Crystal & Symmetry & Case & Theory & Approximate relative contribution of tantalum to the PDOS at E_F [%] & Approximate relative contribution of carbon to the PDOS at E_F [%] & Approximate relative contribution of molybdenum to the PDOS at E_F [%] \\
\hline
cubic TaC & Fm-3m & Mo randomly substituted for Ta, 12.0 per 100 lattice sites, or 24% of the Ta sites & r²SCAN on PBEsol geometries & 51 & 14 & 34 \\